Task: estimate the PW6B95-D3(BJ)//ωB97X-D3(BJ) result for gas-phase ligand exchange between MoOF$_{4}$ and SiH(CH$_{3}$)$_{3}$ to form MoH(O)F$_{3}$ and SiF(CH$_{3}$)$_{3}$ (remark: not checked against measurements).
Answer: Δ$_{r}$H(298 K) -42.6 kJ mol⁻¹

Task: estimate the HSE06 ΔSCF result for an O atom (bonded to 2 Ga at 1.81 to 1.88 Å and 1 Zn at 1.93 Å; 3.2 Å from the defect's centre; 5.6 Å into the amorphous InGa3Zn2O8 from the interface) at an O vacancy with added N (charge -1; 6.2 Å into the amorphous InGa3Zn2O8 from the interface) in a stack of amorphous HfO$_{2}$ film on amorphous InGa$_{3}$Zn$_{2}$O$_{8}$ (remark: atoms' shifts narrowly missed their lab check; one small model of the interface; includes a wider rearrangement of the stack).
Answer: ΔBE (O 1s, same atom, with defect minus without) -0.37 eV

Task: estimate the r2SCAN-D4//ωB97X-D3(BJ) result for the gas-phase dissociation ScCl3(OMe2) → ScCl2(OMe2) + Cl (remark: not checked against measurements).
Answer: bond dissociation energy at 0 K 5.29 eV

Q: What does r²SCAN give for Al$_\text{V}$ in divanadium nitride (space group P-31m) (remark: not checked against measurements)?
A: The E$_{sol}$(Al), μ_Al = E$_{bulk}$(Al), μ_V = E$_{bulk}$(V) is 1.27 eV.

Q: What does r²SCAN give for Th at the coincidence interface of Ir(111) with Ti-terminated TiN(111) (one solute atom per 1.02 nm², matched at 16:13 surface cells, rotated by 13.9°, TiN strained by 0.8% and 0.8%) (remark: this method missed its lab check; an idealized interface, with no sites tried inside the TiN; the conductor would break within itself first)?
A: The solute-induced change in the work of separation per solute atom in the Rice-Wang model, solute on the TiN side after fracture (negative = embrittling) is 0.11 eV and the ΔW$_{sep}$/A, solute on the TiN fracture surface is 0.02 J m⁻².

Task: estimate the ωB97X-D3(BJ) result for gaseous Rh(C5Me5)(cod)⁺ (doublet, cation of: (1,5-cyclooctadiene)(pentamethylcyclopentadienyl)rhodium).
Answer: shortest Rh–C bond length (central atom to ligand) 2.165 Å, largest Rh–C separation between centre and ligand 2.231 Å and C5Me5-Rh-cod angle 167 degrees

Q: What does RPBE on r2SCAN geometries give for Y_Cu at the unstable stacking fault along the 1/2[1-10] slip path on (110) in copper (space group Fm-3m) (remark: not checked against measurements; the reference site may not be converged)?
A: The E$_{seg}$ at the site nearest the fault plane, negative for binding is -0.598 eV.

Task: estimate the r²SCAN result for Al substituting for W at the (114)[1-10] symmetric tilt grain boundary in C11b WSi2 (one solute atom per 0.82 nm²) (remark: not checked against measurements).
Answer: segregation energy at the most stable site, relative to a substitutional site in bulk WSi$_{2}$ (negative = favorable segregation) -2.02 eV

Task: estimate the ωB97X-D3(BJ) result for the product complex of the gas-phase ligand exchange RuF5 + BH3 → RuHF4 + BH2F (quartet).
Answer: r(B–F) for the bond made in the reaction 1.34 Å and Mayer bond order of the B–F bond formed in the reaction 1.10

Q: What does r²SCAN give for diffusion of interstitial H in 4H-silicon carbide (path: the lowest for long-range travel within one plane, charge -1) (remark: a rival form or path lies close; not checked against measurements)?
A: The lowest principal value of the migration dipole tensor, P$_{saddle}$ − ⟨P$_{ground}$⟩ with the ground state averaged over its orientations (positive when it dilates the lattice) is 1.3 eV, the intermediate principal component of the activation elastic dipole, saddle point minus orientation-averaged ground state (positive if it expands the crystal) is 4.7 eV and the max. principal value of the migration dipole tensor, transition state minus orientational average of the ground state (> 0 for expansion) is 5.3 eV.

Q: What does rev-vdW-DF2//r2SCAN+rVV10 give for the ligand transfer F* + AlCl3 → Cl* + AlFCl2, which hands Cl to a top Ga atom (originally bonded to 3 F and 2 O) on fluorinated β-Ga2O3(010), with 11.6 F per nm² (1.37 nm² cell) (remark: r2SCAN+rVV10 missed its lab check on barriers; a higher saddle may lie on the way; the surface is metastable, as it has a lower form)?
A: The barrier height measured from the adsorbed state is 0.77 eV, the transition-state energy relative to the separated reactants is -1.38 eV, the reverse barrier from the adsorbed products is 0.78 eV and the E$_{a}$,overall (largest rise from any state to a later one, incl. desorption) is 1.53 eV.

Task: estimate the transition-state theory on ωB97M-V//r2SCAN+rVV10 result for the reaction OH* + nPrCOOH → C4H7O2* + H2O (nPrCOOH = butanoic acid) on amorphous SiO2 with 4.1 OH per nm² (1.45 nm² cell, gas at 10 Pa) (remark: r2SCAN+rVV10 missed its lab check on sticking probabilities; one patch of a glass that a learned potential made; the slab has a lower form).
Answer: Arrhenius activation energy of the reaction from the adsorbed state at 250 °C 1.09 eV, log10 of the forward rate constant from the adsorbed state (s⁻¹) at 250 °C 2.1, base-10 logarithm of the reverse rate coefficient in s⁻¹ at 250 °C 6.9 and log10 of the reactive sticking coefficient at 250 °C -4.8

Task: estimate the r²SCAN result for 3C-SiC (F-43m) containing 1.5×10²¹ cm⁻³ of substitutional Al_Si (3.12% of the Si sublattice) (periodic charge-neutral doping, pristine r2SCAN lattice constants) (remark: not checked against measurements).
Answer: ⟨Δa/a⟩ expected on full cell relaxation 0.177 %, linear lattice strain per unit dopant concentration 1.17 Å³ and calculated band gap change due to dopant-induced lattice strain alone 0.003 eV

Task: estimate the r²SCAN result for antipolar orthorhombic (Pbca) Hf0.5Zr0.5O2 with Nb on 12.5% of the cation sites and compensating vacancies on 3.12% of the cation sites (stress-free, one quasi-random Zr14Hf13Nb4O64 cell) (remark: not checked against measurements).
Answer: energy referenced to the polar Pca21 structure -7.2 meV per formula unit

Q: What does r²SCAN give for wz-AlN:Zn,Si with 25% Zn and 25% Si as percentages of all cation sites (unstressed, one Al$_{24}$Zn$_{12}$Si$_{12}$N$_{48}$ SQS, +P to −P along the lowest unconstrained path located, 48 f.u. switched) (remark: not checked against measurements)?
A: The ΔE$_{sw}$ (switching barrier) is 96.8 meV per formula unit.

Q: What does HSE06 give for the F$_\text{i}$–F$_\text{i}$ complex in gallium nitride (charge -1, spin 1/2, about Cs symmetry, nucleus: F with 1 Ga at 1.92 Å, part of the defect, 2.28 Å from the atom with the most spin, mean of 2 alike) (remark: in a test radical the isotropic part was over 25% off the all-electron value)?
A: The smallest-magnitude principal value of the ¹⁹F hyperfine tensor is 73.7 MHz, the principal fluorine-19 hyperfine coupling of intermediate magnitude is 74.1 MHz, the principal value of A(¹⁹F) with the largest magnitude is 284 MHz and the core-polarization contribution to the isotropic ¹⁹F hyperfine constant is -44.6 MHz.